DFT results

rSCAN predicts that YMo2Si2C (P4/mmm) has a mean density of states in a window of roughly ±0.2 eV centred on E_F of 0.475 states/eV per atom.
GGA-PBEsol predicts that the lithium lanthanum niobium oxide LiLa2NbO6 (P2_1/c) (-0.5% biaxial strain in the (001) plane) has a lowest zone-centre optic mode frequency (negative when imaginary) of 71.23 1/cm, an average ε_∞ of 5.041 and an orientationally averaged refractive index in the long-wavelength limit of 2.245.
HSE gives La2AsTe (P4/mmm) (remark: doubtful: it includes the strain energy of another functional's geometry) an E_form of -1.83 eV atom⁻¹.
rev-vdW-DF2 predicts that LiO8 (Cm) has a mean density of states in a window of roughly ±0.2 eV centred on E_F of 0.308 states/eV per atom.
MS2 predicts that TiCo2In intermetallic (Fm-3m) has a mean density of states in a window of roughly ±0.2 eV centred on E_F of 0.523 states/eV per atom, an average Fermi velocity of 3.317 10⁵ m/s, a near-E_F spin polarization of 14.36 % and a maximum local spin moment of 0.884 μB.
GGA-PBEsol gives NaLiZnGeSe4 (Pc) a mass density of 3.984 g/cc, a mean nearest-neighbor separation of 2.445 Å, a lattice constant a of 6.670 Å, a length of lattice vector b of 7.019 Å, a unit-cell parameter c of 10.88 Å and a cell angle beta (conventional cell) of 127.6 deg.
evGW@r2SCAN predicts that MgZn2PBr3 (Pm) (on the lattice of CdZn2PBr3) has a calculated direct gap E_g,dir of 4.017 eV.
PET-OMat-S+D3(BJ) (machine-learned potential) gives ordered Cs0.75Rb0.25Br2 (Cm) a cell volume per atom of 45.0 Å³ per atom.